Crystal  Symmetry  System  Theory  Remark  Result
Ca–Cd pair (neutral atoms, isolated)  -  pair energy minus the sum of the isolated-atom energies, lowest state found  scalar-relativistic ωB97M-V  not checked against measurements  two-body interaction energy at 0.25 Å separation 9947.2 eV; two-body interaction energy at 0.3 Å separation 6606.4 eV; two-body interaction energy at 0.35 Å separation 4447.6 eV; two-body interaction energy at 0.4 Å separation 3119.7 eV; two-body interaction energy at 0.45 Å separation 2261.0 eV; two-body interaction energy at 0.5 Å separation 1682.4 eV
orthorhombic YVB4  Pbam  geometry optimized at the r²SCAN level, axis convention c < a < b  hybrid DFT (HSE06)  -  areal ballistic conductance for transport normal to the (111) plane 0.179 ×10¹⁵ S/m²
C dangling bond (three Si back bonds) near the interface of SiO2 with the polar faces of 4H-SiC  -  0.8 Å into the 4H-SiC from interface 2, the C face, (000-1), of 4H-SiC against SiO2, total charge 0, reaction: C• + H2 → C-H + H  LC-ωPBE  one path at one site in one model; the H2 is bound to the site; the released atom ends up bonded, not free; a doubtful saddle; no saddle lies above both ends; the same calculation in HSE06 missed its lab check  transition-state energy relative to the isolated neutral dangling bond and gas-phase H2 1.19 eV
Cl atom transfer from adsorbed SiClCH3 to the Si-terminated Mo3Si(110) surface, leaving SiCH3*  -  -  harmonic transition-state theory on RPBE//rev-vdW-DF2  -  base-10 logarithm of the forward reaction rate constant in s⁻¹ at 200 °C 9.7; base-10 logarithm of the forward reaction rate constant in s⁻¹ at 300 °C 10.3; base-10 logarithm of the forward reaction rate constant in s⁻¹ at 400 °C 10.8; log10(k_rev/s⁻¹) at 300 °C, per site at unit coverages 9.3
diamond cubic Si  -  substitutional Pd atom (Pd_{Si}), charge -1, spin 1/2, about C1 symmetry, nucleus: Si with 4 Si at 2.34 to 2.36 Å, 3.85 Å from the atom with the most spin  hybrid DFT (HSE06)  not the lowest state that a search found; the ground state is unsure; rough, as it's sensitive to the k-mesh; the isotropic part lacks core polarization  smallest-magnitude principal value of the ²⁹Si hyperfine tensor -20.4 MHz; ²⁹Si principal hyperfine coupling constant (intermediate in magnitude) -22.2 MHz; ²⁹Si principal hyperfine coupling constant of largest magnitude -31.7 MHz
monoclinic HfZrO4  Pc  Ag-for-Hf substitution (Ag_{Hf}), atomically ordered alloy, global-minimum geometry for each charge state q  hybrid DFT (HSE06)  the supercell may bias an open shell's anisotropy; not checked against measurements  Fermi level above E_V at which the stable charge state changes between -1 and -2, for a hydrostatic volume change of -1.5% 1.897 eV; Fermi level above E_V at which the stable charge state changes between -1 and -2, for a hydrostatic volume change of +1.5% 1.695 eV; Fermi level above E_V at which the stable charge state changes between -1 and -2, with -2% biaxial strain in the (001) plane 2.012 eV; Fermi level above E_V at which the stable charge state changes between -1 and -2, with +2% biaxial strain in the (001) plane 1.586 eV; Fermi level above E_V at which the stable charge state changes between -1 and -2, at -1% strain under uniaxial stress along [100] 1.793 eV; Fermi level above E_V at which the stable charge state changes between -1 and -2, at +1% strain under uniaxial stress along [100] 1.788 eV
rhombohedral Pb2ZrTiO6  R3m  Nb-for-Zr substitution (Nb_{Zr})  DFT (r2SCAN)  -  Q_Bader(Nb), q = +1 2.82 e; Q_Bader(Nb), q = 0 2.69 e; Q_Bader(Nb), q = -1 2.58 e
amorphous In-Ga-Zn oxide (In:Ga:Zn = 3:1:1)  -  O atom (bonded to 3 In and 1 Zn; 2.66 Å from the defect) at interstitial H (charge -1; as a hydroxyl; nearest metals In at 2.4 Å, In at 2.5 Å, In at 2.9 Å, Ga at 2.9 Å and Ga at 3.3 Å)  DFT (r2SCAN)  not checked against measurements; a learned potential made the glass; metals trap two of the electrons, and in HSE06 such forms are almost never as stable as charge +1; without the cell's charged background, about 0.2 eV higher per unit of positive charge; with the core hole its sign may differ  initial-state O 1s core-level binding energy shift relative to the O average in the defect-free film -0.45 eV; O 1s binding energy shift in the initial-state approximation, relative to the same atom without the defect -0.03 eV